We ran r²SCAN on Si3O7H2 in C2, no. 5 and found that its E_f is -2.5 eV per atom.
When EuSb2TeO8 in C2, no. 5 is calculated with r²SCAN, the magnetic moment is 0.0 μB/atom.